SOGGA gives the (11-20) surface of CdIn4As4Se [R3m] (8.6 Å film) a surface energy of 0.5 J/m².